* carbon incorporated interstitially at the asymmetric Σ75 (3 -4 0)/(2 -11 10) interface between CsCl-type NiAl grains misoriented by 52.2°, site no. 3 of 108 in order of increasing energy from a machine-learning potential, 0.81 solutes per nm²: GGA-PBEsol (remark: not checked against measurements; may depend on the cell's size) segregation energy (segregated site minus most favorable site in bulk NiAl) -1.86 eV